## TaTiSi, film with its surfaces parallel to the (100) planes, with a thickness of about 11 Å, orientation given in the ordered crystal's own axes
HSE06 hybrid DFT results
calculated bandgap: 0.00 eV

## ordered IrI₀.₅Br₂.₅ (space group P1)
RS-DDH+SOC results
calculated bandgap: 2.71 eV

## Sc6SiSe3S2 (space group C2/m)
HSEsol results
calculated bandgap: 0.00 eV

## ZrGe₃, film with its surfaces parallel to the (001) planes, ~10 Å thick, outermost Zr replaced by Hf
DFT-LDA results
calculated bandgap: 0.00 eV